Simulation summary

Q: What does r2SCAN meta-GGA give for LiNaO3Pu in P21/m, #11?
A: The magnetization M is 0.67 Bohr magnetons per atom.